DFT results

[r2SCAN+rVV10] K2Ac2US6 (space group No. 12): average Bader volume of K = 22.4 Å³, average Bader volume of Ac = 25.3 Å³, average Bader volume of U = 20.0 Å³, average Bader volume of S = 37.1 Å³
[r2SCAN+U+rVV10] KCoInCl6 (space group No. 5): hole effective mass along the b axis = 5.7 mₑ, hole band mass in a direction inclined at 2° to [100] = 14 mₑ
[r2SCAN] K3Ag(SO4)2 (space group P-3m1): number of electrons in occupied 2p states per O atom = 5.0, occupied O 2p band center relative to the valence band maximum = -3.05 eV
[r2SCAN] Zr4Zn3In (space group No. 123): shortest Zr–Zn bond length = 2.87 Å, shortest Zr–In bond length = 3.10 Å
[r2SCAN+rVV10] K3InPu2S6 (space group No. 12): V/N = 25.9 A^3/atom
[r2SCAN] FeGaAl (space group No. 107): resistivity × MFP, worst axis = 268 ×10⁻¹⁶ Ω m²
[r2SCAN+rVV10] CCl2F2 (space group No. 43): C44 = 5.5 GPa, C55 = 3.8 GPa, C66 = 3.3 GPa
[r2SCAN] Sc2Fe3Cu (space group No. 194): shortest Fe–Fe distance = 2.43 Å, shortest Fe–Cu bond length = 2.54 Å, shortest Sc–Cu bond length = 2.91 Å
[r2SCAN] ZrNbIn2 (space group No. 123): V/N = 20.6 A^3/atom
[r2SCAN+U] SrCaMn2O6 (space group No. 65): V/N = 10.7 A^3/atom
[r2SCAN] HfRh5Si (space group No. 123): reflectance dip wavelength = 550 nm, reflectivity at the bottom of the spectral dip = 49 %
[r2SCAN + spin-orbit coupling] Ga3AlO6 (space group No. 148): spin-orbit-induced spin splitting in the valence band = 0.00 meV, valence-band spin-splitting strength αv = 0.00 eV Å, conduction-electron spin splitting = 0.00 meV, CB spin-splitting coefficient α = 0.00 eV Å
[r2SCAN] LiTl3Mo2O8 (space group P63mc): density of states effective mass for electrons = 10 mₑ, electron effective density of states (Nc) at 300 K = 8.2e+20 cm⁻³, energy offset of the second conduction band from the first = 0.00 eV, effective mass (holes) = 1.6 mₑ, mh* (DOS) = 5.3 mₑ, 300 K effective density of valence-band states NV = 3e+20 cm⁻³
[r2SCAN] Ni12Cu2Si7 (space group No. 174): shortest Ni–Si bond length = 2.23 Å, shortest Ni–Cu bond length = 2.64 Å
[r2SCAN] Zr2Pd3Cu (space group No. 99): G = 59.7 GPa, Young's modulus of elasticity = 159 GPa, Poisson's ratio σ = 0.33, mass density = 9.34 g/cm³, bulk modulus = 157 GPa, universal anisotropy index A^U = 0.69
[r2SCAN+rVV10] CrTeSe4 (space group No. 12): resistivity × MFP, worst axis = 513 ×10⁻¹⁶ Ω m²